* CdHe2SnF6 (Fm-3m): r²SCAN (remark: doubtful) hole effective mass (harmonic mean over directions) 1.015 m_0
* Rb2LuGaBr5Cl (P1, No. 1): GGA-PBEsol (remark: doubtful) hole effective mass (harmonic mean over directions) 0.733 m_0
* SnPbGeTe3 (Cc, No. 9): WC (remark: doubtful) hole effective mass (harmonic mean over directions) 0.133 m_0
* Be2Cd3Se5 (R3m, No. 160): TASK hole effective mass (harmonic mean over directions) 0.453 m_0
* BiSbO4 (I4_1/a, No. 88): r²SCAN+D3(BJ) hole effective mass (harmonic mean over directions) 1.438 m_0, highest phonon frequency at q = 0 for the cell used in the calculation 719.6 cm^-1
* BaSr2H3O3Br3 (R3, No. 146): GGA-PBEsol hole effective mass (harmonic mean over directions) 1.005 m_0, shear modulus (VRH average) 11.25 GPa, VRH-averaged elastic modulus E 30.38 GPa, highest phonon frequency at q = 0 for the cell used in the calculation 3572 cm^-1, mixing energy relative to SrHOBr and BaHOBr in the P3m1 structure -3.297 meV atom⁻¹, Voigt-Reuss-Hill Poisson ratio ν_VRH 0.350
* Y4InAl2N7 (R3m, No. 160): r²SCAN hole effective mass (harmonic mean over directions) 0.698 m_0
* LaZrPO6 (P312, No. 149): HLE17 (remark: doubtful) hole effective mass (harmonic mean over directions) 1.471 m_0
* Sc2AlF9 (P-3m1, No. 164): r²SCAN (remark: doubtful) hole effective mass (harmonic mean over directions) 3.165 m_0
* Rb6OTe2 (P-3m1, No. 164): r²SCAN+D3(BJ)-ATM (remark: doubtful) hole effective mass (harmonic mean over directions) 5.161 m_0
* KAgGeCl6 (F-43m): r²SCAN (remark: doubtful) hole effective mass (harmonic mean over directions) 1.433 m_0
* SnGe3S8 (C2/m, No. 12): DFT-LDA hole effective mass (harmonic mean over directions) 0.587 m_0